Calculated properties

| formula | case | theory | remark | net Cu growth per cycle (200 °C) [atoms/nm²] | net Cu growth per cycle (300 °C) [atoms/nm²] | net Cu growth per cycle (400 °C) [atoms/nm²] |
|---|---|---|---|---|---|---|
| thermal ALD of Cu on Cu(111) from Cu(P(CH$_{3}$)$_{3}$)(acac), then HCOOH | doses: 10 Pa for 2 s then 100 Pa for 10 s, with 5 s purges, acac: acetylacetonate | a mean-field microkinetic model on rev-vdW-DF2 (worse than guessing on published processes) | this model missed its lab check; the model has no sink for the precursor's carbon, so any that stays limits growth; unlimited, CVD-like growth from an endless supply of gas, with solid C favoured | 76000 | 1500 | 56 |